{"compound": "AlMe3 adsorbed on β-Si3N4(10-10) with 4.5 NH2 and 4.5 NH per nm²", "system": "molecular adsorbate, areal density 0.76 nm⁻²", "method": "r2SCAN+rVV10", "remark": "not checked against measurements; counts from the monomer, though the vapour can be largely dimers", "E_slab+ads − E_slab − E_ads,free [eV]": -1.61}
{"compound": "Al substituting for Co at the Σ5 (310)[001] symmetric tilt grain boundary in fluorite CoSi₂", "system": "substitutional at the most compressed Co site, one solute per 0.89 nm²", "method": "r2SCAN meta-GGA", "remark": "not checked against measurements", "solute segregation energy, referenced to a substitutional site in bulk CoSi₂ (negative values favour segregation) [eV]": 0.53}
{"compound": "C + Zn system (two neutral atoms in free space)", "system": "lowest electronic state identified", "method": "scalar-relativistic r2SCAN", "relative energy E_rel of the second-lowest vs. the lowest electronic configuration found at 0.45 Å [eV]": 0.69, "relative energy E_rel of the second-lowest vs. the lowest electronic configuration found at 0.5 Å [eV]": 0.55, "relative energy E_rel of the second-lowest vs. the lowest electronic configuration found at 0.6 Å [eV]": 0.38, "relative energy E_rel of the second-lowest vs. the lowest electronic configuration found at 0.7 Å [eV]": 0.05, "relative energy E_rel of the second-lowest vs. the lowest electronic configuration found at 0.8 Å [eV]": 0.13, "relative energy E_rel of the second-lowest vs. the lowest electronic configuration found at 0.9 Å [eV]": 0.09}
{"compound": "cleavage of the Si–O bond by aqueous F⁻ in the Si(OH)₃-OSiF₃ cluster model of SiO₂", "system": "3 extra explicit H2O, [etchant] = 1 M, associative pathway", "method": "ωB97M-V/SMD//B3LYP-D4", "remark": "this method missed its lab check; the change with temperature is unreliable", "maximum Gibbs energy rise from the reactants or any minimum to a later transition state at 80 °C [kJ mol⁻¹]": 36.6, "common logarithm of the transition-state theory (TST) rate per bond per second in 1 molar etchant at 80 °C": 7.5}
{"compound": "reaction Al(CH3)3* → Al(CH3)2* + CH3* on Al/Ni-terminated NiAl(110) precovered with 7.5 Cl per nm²", "system": "A = 0.94 nm²", "method": "rev-vdW-DF2", "remark": "this method missed its lab check on clean surfaces' barriers", "activation energy from the adsorbed reactant [eV]": 0.62, "ETS relative to the gas-phase reactant [eV]": 0.05}
{"compound": "quartz (SiO₂)", "space_group": "P3₂21, No. 154", "system": "P_{O} defect, charge +1, spin 1, about C1 symmetry, nucleus: Si with 3 O at 1.58 to 1.60 Å and 1 P at 2.21 Å, 2.21 Å from the atom with the most spin", "method": "r2SCAN on HSE06 geometries", "remark": "the ground state is unsure", "Voronoi atomic spin population ρ [electrons]": 0.041}
{"compound": "HfZrO4", "space_group": "Pc", "system": "Ti on Hf's site, polar orthorhombic phase, Hf and Zr in alternate (001) planes, charge +1, spin 1/2, about C1 symmetry, nucleus: Ti with 7 O at 1.89 to 2.30 Å, part of the defect, 2.14 Å from the atom with the most spin", "method": "DD-PBE0 on HSE06 geometries", "remark": "transition-metal guests' couplings missed their lab check; a lower, rearranged state exists; the orbital term is left out, and may be large", "⁴⁷Ti anisotropic hyperfine coupling b (A∥ = a + 2b) [MHz]": -0.24}
{"compound": "He + Sr system (two neutral atoms in free space)", "system": "lowest-energy state found, with respect to the isolated atoms", "method": "scalar-relativistic Hartree-Fock", "remark": "not checked against measurements", "energy relative to the separated atoms at R = 1.3 Å [eV]": 9.562, "energy relative to the separated atoms at R = 1.4 Å [eV]": 6.805, "energy relative to the separated atoms at R = 1.5 Å [eV]": 4.853, "energy relative to the separated atoms at R = 1.6 Å [eV]": 3.486, "energy relative to the separated atoms at R = 1.8 Å [eV]": 1.884, "energy relative to the separated atoms at R = 2 Å [eV]": 1.122}